| crystal | symmetry | system | experimental value | method | remark | result |
|---|---|---|---|---|---|---|
| cubic CaSiO3 perovskite | Pm-3m | +1% uniaxial strain along [001] | - | DSH | - | calculated band-gap energy 7.2 eV |
| Sc2In2N | R-3m | - | - | r2SCAN+rVV10 | - | ΔEf -1.1 eV/atom |
| Rb2PoCl6 | I4/m | - | - | DFT-HSE06 | - | crystal density 3.248 g/cm^3; mean NN distance 2.790 angstrom; a 7.455 angstrom; c-axis lattice parameter 10.91 angstrom; average Cl-site bond length (first coordination sphere) 2.601 angstrom |
| SrLaPt2As2 | P-3m1 | - | - | DFT-PBEsol | - | mean atomic volume 22 Å³ per atom |
| BaCu2HfS4 | I222 | -2.4% uniaxial strain along [100] | - | AM05 | - | mean atomic volume 23 Å³ per atom |
| BaAs2Sb | C2/m | - | - | DFT-PBEsol | - | VRH shear modulus G 17.18 GPa; modulus of elasticity (Hill average) 44.31 GPa; νH 0.289; longitudinal sound speed in the polycrystalline material 3.163 km s⁻¹; transverse acoustic velocity vT in polycrystalline form 1.721 km s⁻¹; Debye temperature derived from elastic moduli 185.5 K |
| In4Al3P4Bi3 | R3m | - | - | PET-MAD-S 1.6 (machine-learned potential) | without LO-TO splitting | highest phonon wavenumber at q = 0 (without LO–TO splitting) 439 cm-1 |
| θ-Al2O3 | C2/m | +2.4% uniaxial strain along [100] | unstrained Al2O3 (θ, C2/m): band gap 7.4 eV | DD-PBE0 | - | calculated band-gap energy 7.9 eV |